harmonic transition-state theory on optB88-vdW//rev-vdW-DF2 predicts that the reaction WF2* → WF* + F* on W(110) (remark: the same calculation in rev-vdW-DF2 missed its lab check on barriers) has a log10 of the forward rate constant in s⁻¹ (200 °C) of 5.9, a log10 of the forward rate constant in s⁻¹ (300 °C) of 7.2, a log10 of the forward rate constant in s⁻¹ (400 °C) of 8.2 and a log10 of the backward rate constant in s⁻¹ (300 °C, per site at unit coverages) of 8.4. PBEsol on r2SCAN geometries predicts that Sn at an W site in a-W2C (mean value over the sites sampled) (remark: not checked against measurements; a learned potential made the glass; some hops differ from the host atom's; only 2 sites gave a value; sites were chosen for an easy hop of the host's atom) has a binding energy to a neighbouring W vacancy (positive if they attract) of 0.13 eV. r2SCAN+rVV10 predicts that a surface Ru atom (bonded to 9 Ru, and to Ta of the adsorbate; level with the adsorbate-free surface's top heavy atom) beside the adsorbed product of the step TaCl5 → TaCl4* + Cl* on uncovered (0001) face of ruthenium (surface coverage 0.99 nm⁻²) (remark: the product may have lower forms) has a shortest bond length Ru-Ru of 2.60 Å, a longest bond length Ru-Ru of 2.82 Å and a bond length Ru-Ta (to the adsorbate) of 2.38 Å. transition-state theory on HSE06-D3(BJ)//r2SCAN+rVV10 gives the reaction O-MoCl4* + HCOOH → O-MoCl3(O2CH)* + HCl (co-reactant's ligand exchange; following O-H* + MoCl5 → O-MoCl4* + HCl; the grafted Mo is bonded to one O of the surface) on α-cristobalite SiO2(101) with 4.9 Q3 silanols (single Si-OH) per nm² (surface cell area 1.63 nm²) (remark: r2SCAN+rVV10 missed its lab check on barriers; a lower path may exist) a log10 of the rate of crossing the barrier in s⁻¹ (from the gas at 1 Torr, per free site, 100 °C) of -0.1, a log10 of the rate of crossing the barrier in s⁻¹ (from the gas at 1 Torr, per free site, 200 °C) of 0.1, a log10 of the rate of crossing the barrier in s⁻¹ (from the gas at 1 Torr, per free site, 300 °C) of 0.4, a log10 of the rate of crossing the barrier in s⁻¹ (from the gas at 1 Torr, per free site, 400 °C) of 0.5, a log10 of the rate constant of crossing the barrier in s⁻¹ (from the adsorbed state, 100 °C) of 2.2 and a log10 of the rate constant of crossing the barrier in s⁻¹ (from the adsorbed state, 200 °C) of 4.5. r2SCAN meta-GGA gives the recoil ejection of Ge from the surface of bare Si0.5Ge0.5(100)-p(2×2) with asymmetric dimers (kick along the outward normal to the Ge atom, which has 1 Ge-Ge and 2 Ge-Si bonds to the surface and lies 0.01 Å below the highest atom, 1.22 nm² cell at 0 K) (remark: Bader's method divides the host's own bonds unreliably) a Bader charge of the kicked Ge (before the kick) of 0.01 e, a mean Bader charge of the Ge bonded to it (before the kick) of -0.13 e and a mean Bader charge of the Si bonded to it (before the kick) of 0.07 e. DD-PBE0 on r2SCAN geometries gives an extra Cu atom in ordinary-density amorphous SiO2 built by bond switching (q = +1 e, Fermi level in mid-gap, arithmetic mean over the global-minimum sites of the cells) (remark: not checked against measurements; the glass is a bond-switching model) a solution energy (against a free Cu atom) of -2.06 eV. ωB97M-V/SMD//B3LYP-D4 gives aqueous-phase Si–N bond breaking by HF in silicon nitride modeled by the Si(NH2)2(OH)-N(SiH3)2 cluster (1 M etchant, 3 more waters treated explicitly, associative channel) (remark: this method missed its lab check) a Gibbs energy of the reactant complex relative to the separated reactants (25 °C) of -1.4 kJ/mol, a Gibbs energy of the first transition state relative to the separated reactants (Si-F forms, 25 °C) of 13.7 kJ/mol, a Gibbs energy of the first intermediate relative to the separated reactants (adduct, 25 °C) of -31.1 kJ/mol, a Gibbs energy of the second transition state relative to the separated reactants (H transfer, 25 °C) of 8.8 kJ/mol, a Gibbs energy of the second intermediate relative to the separated reactants (adduct, 25 °C) of 8.2 kJ/mol and a Gibbs energy of the third transition state relative to the separated reactants (Si-O forms and H transfer, 25 °C) of 18.9 kJ/mol. r2SCAN ΔSCF on r2SCAN+rVV10 geometries gives a B atom (in B2H6; bonded to 4 H, and to Hf of the surface) of reacted B2H6 (rearranged) on bare monoclinic HfO2(-111) (coverage 0.76 per nm²) (remark: its lab check passed, but had no case like this; other products may be lower) a core-level B 1s binding energy (from the vacuum level of the adsorbate-free surface, calibrated to one measured line) of 193.59 eV. transition-state theory on HSE06-D3(BJ)//r2SCAN+rVV10 predicts that the reaction RuO2(μ-O)2* + H2 → (RuO2(μ-O)2·H2)* (with its H-H bond parted) on amorphous Si3N4 with 4.3 NH2 and 4.3 NH per nm², carrying the product of RuO4 → RuO4* (with new covalent bonds) (at a gas pressure of 10 Pa, in a 1.16 nm² simulation cell) (remark: not checked against measurements; a spin crossing wasn't calculated; its edge-sharing tetrahedra may be unusually reactive; one patch of a glass that a learned potential made; the precursor's own reaction is doubtful; the slab has a lower form) has a Arrhenius activation energy of the reaction from the adsorbed state (250 °C) of 0.79 eV, a log10 of the rate constant of the reaction from the adsorbed state in s⁻¹ (250 °C) of 2.7, a log10 of the reverse rate constant in s⁻¹ (250 °C) of -18.5 and a log10 of the reaction probability per collision (250 °C) of -10.1. a collision-limit estimate on ωB97M(2)//PBE0-D3(BJ) predicts that the gas-phase reaction Mo(NMe2)4 → Mo(NMe2)3 + NMe2 (remark: not checked against measurements) has a log10 of an upper bound on the high-pressure rate constant in s⁻¹ (200 °C) of -13.7, a log10 of an upper bound on the high-pressure rate constant in s⁻¹ (300 °C) of -7.7 and a log10 of an upper bound on the high-pressure rate constant in s⁻¹ (400 °C) of -3.5. scalar-relativistic ωB97M-V gives a free pair of neutral zinc and xenon atoms (unrestricted formalism, lowest electronic state obtained) (remark: unlike r2SCAN's) a net number of unpaired spins (0.6 Å apart) of 2 and a net number of unpaired spins (0.7 Å apart) of 0.00. scalar-relativistic r2SCAN gives a free pair of neutral nickel and bromine atoms (lowest-energy state found, ratio of the interatomic potential to the unscreened nuclear repulsion) (remark: not checked against measurements) a screening function (0.25 Å apart) of 0.177, a screening function (0.3 Å apart) of 0.141, a screening function (0.35 Å apart) of 0.109, a screening function (0.4 Å apart) of 0.0849, a screening function (0.45 Å apart) of 0.0680 and a screening function (0.5 Å apart) of 0.0554.